First-principles data

* V4MoMn5 (P4/mmm), (101) surface, 11.2 Å film: r2SCAN surface energy per unit area 3.65 J/m2
* rhombohedral samarium oxyfluoride, (0001) surface plane, t_film = 6.4 Å: r2SCAN+SOC (remark: doubtful: it includes the strain energy of another functional's geometry) surface energy per unit area 1.21 J/m2
* Ga5As4Sb (I-4m2), (100) surface, 4.1 Å film: r2SCAN surface energy per unit area 0.53 J/m2
* FeTi2O5 (Cmcm), (001) surface, 5.0 Å film: r2SCAN+rVV10 (remark: doubtful: it includes the strain energy of another functional's geometry) surface energy per unit area 1.56 J/m2
* Ir₄Pt₅ (I4/mmm, No. 139), (110) surface plane, t_film = 11.7 Å: HSE12s (remark: doubtful: it includes the strain energy of another functional's geometry) surface energy per unit area 3.08 J/m2
* AlSiY (I4₁md, No. 109), (110) surface plane, t_film = 5.7 Å: HSE06 (remark: doubtful: it includes the strain energy of another functional's geometry) surface energy per unit area 1.19 J/m2
* HfTaAu (P4/nmm), (100) surface, 10.3 Å film: optB86b-vdW (remark: doubtful: it includes the strain energy of another functional's geometry) surface energy per unit area 2.40 J/m2
* AgLa₂Sc (P4mm, No. 99), (110) surface plane, t_film = 5.0 Å: PET-OMAD-S (machine-learned potential) surface energy per unit area 0.74 J/m2
* Pd₇Si₂Y (I4/mmm, No. 139), (100) surface plane, t_film = 8.0 Å: HSE12 (remark: doubtful: it includes the strain energy of another functional's geometry) surface energy per unit area 1.47 J/m2
* As₂GaPd₇ (I4/mmm, No. 139), (100) surface plane, t_film = 7.9 Å: WC (remark: doubtful: it includes the strain energy of another functional's geometry) surface energy per unit area 1.28 J/m2
* Cu₄NiRh (P4/mmm, No. 123), (110) surface plane, t_film = 5.4 Å: LDA (remark: doubtful) surface energy per unit area 2.62 J/m2
* La3Rh2NiSn3 (P-62m), (10-10) surface, 6.5 Å film: LDA (remark: doubtful: it includes the strain energy of another functional's geometry) surface energy per unit area 1.26 J/m2